Computed values

compound  space group  theory  result
AuAlSnTe4  P2/m  HSE06+D3  D_calc 7.54 g/cm3; energy relative to competing phases 84 meV per atom
BaAg4Zn  P-6m2, No. 187  r2SCAN  D_calc 7.91 g/cm3; energy relative to competing phases 25 meV per atom; cohesive energy 2.66 eV/atom; DOS at the Fermi level 0.38 per eV per atom